First-principles data

Q: What does CCSD(T)//ωB97X-D3(BJ) give for gaseous ReO2(NMe2) (name: (dimethylamido)dioxorhenium) (remark: not checked against measurements)?
A: The vertical ionization energy is 8.38 eV, the ionization energy (adiabatic) is 8.34 eV, the vertical electron affinity (VEA) is 0.47 eV, the electron affinity E(optimized neutral) − E(optimized anion) is 1.26 eV and the vertical electron detachment energy of the anion is 2.39 eV.

Q: What does r2SCAN-D4//ωB97X-D3(BJ) give for gaseous SiMe3(OAc) (name: (acetato)trimethylsilane) (remark: not checked against measurements)?
A: The vertical ionization energy is 9.44 eV and the ionization energy (adiabatic) is 8.71 eV.